crystal, space group, system, method, computed band gap [eV]
RhPt₂Cu intermetallic, #47, -, rev-vdW-DF2+SOC, 0.0
radium strontium bromide Ra₂SrBr₆, #189, on the lattice of Ba2SrBr6, DFT-r2SCAN, 4.3
cesium chloride CsCl₂, #12, -, r2SCAN+D3(BJ)-ATM+SOC, 2.6
sodium scandium bismuth oxide NaScBi₂O₆, #146, +1.5% biaxial strain in the (0001) plane, SCAN0, 2.5